* Cr_Se point defect in suspended monolayer 2H-WSe$_2$: rev-vdW-DF2 most stable charge with Fermi level in mid gap 0.00 e
* Br on S's site in free-standing monolayer 2H-MoS2: r2SCAN+rVV10 (remark: a further charge may be stable) most stable charge with Fermi level in mid gap 1 e